Calculated properties

InCsO<sub>2</sub> (R-3m) (carriers: electrons) was studied in PBEsol, with the gap widened to HSE06's, where its ε<sub>∞</sub> (scissor-corrected to the HSE06 gap) equals 4.1 and its static dielectric constant with the band gap corrected to the HSE06 value equals 15.2.